Computed values

compound, method, remark, result
one adsorbed Ge atom on an Cu(110) substrate, transition-state theory on RPBE with r2SCAN+rVV10's prefactor, "the same calculation in r2SCAN+rVV10 missed its lab check on barriers; the prefactor is assumed, and may be tenfold off", adatom-surface atom exchange rate per path at 25 °C 7.2e+06 s⁻¹; adatom-surface atom exchange rate per path at 100 °C 9.3e+07 s⁻¹; adatom-surface atom exchange rate per path at 250 °C 1.7e+09 s⁻¹; adatom-surface atom exchange rate per path at 400 °C 8.6e+09 s⁻¹
single W adatom on the Ta_0.75Ir_0.25 top layer of Ta(110), transition-state theory on RPBE with r2SCAN+rVV10's prefactor, "not checked against measurements; the added element's arrangement is assumed; the prefactor is assumed, and may be tenfold off", adatom-surface atom exchange rate per path at 25 °C 4.2e-07 s⁻¹; adatom-surface atom exchange rate per path at 100 °C 0.0028 s⁻¹; adatom-surface atom exchange rate per path at 250 °C 63 s⁻¹; adatom-surface atom exchange rate per path at 400 °C 16000 s⁻¹
single Co adatom on the Al_0.75Ta_0.25 top layer of Al(111), transition-state theory on PBEsol with r2SCAN+rVV10's prefactor, "not checked against measurements; a lower route may have been missed; a lower site may have been missed; the adatom is metastable, as it's lower once it enters or rearranges the surface; functionals disagree on its spin; the added element's arrangement is assumed; the prefactor is assumed, and may be tenfold off", adatom-surface atom exchange rate per path at 25 °C 0.61 s⁻¹; adatom-surface atom exchange rate per path at 100 °C 190 s⁻¹; adatom-surface atom exchange rate per path at 250 °C 140000 s⁻¹; adatom-surface atom exchange rate per path at 400 °C 5.2e+06 s⁻¹
a single Mg adatom on Ag(100), transition-state theory on PBEsol with r2SCAN+rVV10's prefactor, "the same calculation in r2SCAN+rVV10 missed its lab check on barriers; the prefactor is assumed, and may be tenfold off", adatom-surface atom exchange rate per path at 25 °C 82 s⁻¹; adatom-surface atom exchange rate per path at 100 °C 12000 s⁻¹; adatom-surface atom exchange rate per path at 250 °C 3.6e+06 s⁻¹; adatom-surface atom exchange rate per path at 400 °C 8.4e+07 s⁻¹
single adatom of Co on the Pt(111) substrate capped with one pseudomorphic Cu layer, transition-state theory on RPBE with r2SCAN+rVV10's prefactor, "not checked against measurements; it's partly embedded in the top layer; the added element's arrangement is assumed; the prefactor is assumed, and may be tenfold off; only a scale, as the barrier is under 3 kT", adatom-surface atom exchange rate per path at 400 °C 2.3e+11 s⁻¹
one adsorbed Ga atom on an W(100) substrate, transition-state theory on PBEsol with r2SCAN+rVV10's prefactor, "the same calculation in r2SCAN+rVV10 missed its lab check on barriers; the prefactor is assumed, and may be tenfold off", adatom-surface atom exchange rate per path at 25 °C 1.7e-19 s⁻¹; adatom-surface atom exchange rate per path at 100 °C 3.7e-13 s⁻¹; adatom-surface atom exchange rate per path at 250 °C 6.1e-06 s⁻¹; adatom-surface atom exchange rate per path at 400 °C 0.061 s⁻¹
vanadium adatom on nickel (100), transition-state theory on r2SCAN+rVV10 with RPBE's prefactor, "this method missed its lab check on barriers; functionals disagree on its spin; the prefactor is assumed, and may be tenfold off", adatom-surface atom exchange rate per path at 25 °C 1.6e-07 s⁻¹; adatom-surface atom exchange rate per path at 100 °C 0.0013 s⁻¹; adatom-surface atom exchange rate per path at 250 °C 34 s⁻¹; adatom-surface atom exchange rate per path at 400 °C 9700 s⁻¹
single Al atom adsorbed on Au(111) at a biaxial strain of −1.5%, transition-state theory on r2SCAN+rVV10, "not checked against measurements; the prefactor is assumed, and may be tenfold off", adatom-surface atom exchange rate per path at 25 °C 2e+08 s⁻¹; adatom-surface atom exchange rate per path at 100 °C 1.4e+09 s⁻¹; adatom-surface atom exchange rate per path at 250 °C 1.3e+10 s⁻¹; adatom-surface atom exchange rate per path at 400 °C 4.6e+10 s⁻¹